First-principles data

wolframite-type scandium niobate [No. 13], Al_{Sc}, 1 of 4 replaced; HSE06 hybrid DFT; substitution energy: 2.31 eV
Mg2PtSn [No. 123]; DFT-LDA; volume: 18.7 Å³/atom
rubidium hexaiodopalladate (Rb2PdI6) [No. 87], V_{I}^{0} (5-fold site), supercell of 36 atoms; DFT (PBEsol); net spin moment of the cell: 1 μB; largest spin moment on one atom: 0.300 μB
RhPdGa [No. 107]; r2SCAN meta-GGA; lattice constant a: 2.914 Å; lattice constant c: 9.977 Å
BaSrBi [No. 129]; DFT-LDA; density of states within about 0.4 eV of the Fermi level: 0.965 states/eV per atom
BaMgAu [No. 129]; DFT (PBEsol); elastic constant C33: 21.26 GPa; elastic constant C44: 14.14 GPa; Poisson's ratio (Hill average): 0.319; longitudinal speed of sound in a polycrystal: 2.393 km/s; transverse speed of sound in a polycrystal: 1.235 km/s; elastic Debye temperature: 134.3 K
cesium calcium iodide (CsCaI3) [No. 63], Se_{I} (5-fold site), 1 of 18 replaced; HSE06 hybrid DFT; calculated widest gap near the Fermi level: 2.744 eV; calculated gap between filled and empty levels: 1.793 eV; net spin moment of the cell: 1 μB; largest spin moment on one atom: 0.729 μB
MgSc4PtCu2 [No. 166], (10-10) surface plane, 6.7 Å thin film; HSE06 hybrid DFT; density of states within about 0.2 eV of the Fermi level: 0.611 states/eV per atom
Mn2CoBi3S6 [C2/m]; HSE06 hybrid DFT (remark: doubtful); volume: 21.7 Å³/atom
FeCoPI [No. 25], sheet, 1 ML; DFT-LDA (remark: doubtful); work function: 3.26 eV
RbCaBrI2 [P21/m], S substituting for Br, 1 in 6; HISS; calculated gap between filled and empty levels: 2.660 eV; net spin moment of the cell: 1 μB
MgCu2Zn4 [No. 166]; DFT (PBEsol); bulk modulus: 82 GPa